compound; symmetry; case; functional; calculated electronic band gap [eV]
In₅Al₂P₅Sb₂; R3m, #160; on the lattice of In5Al2As5Sb2; DFT (r2SCAN); 0.00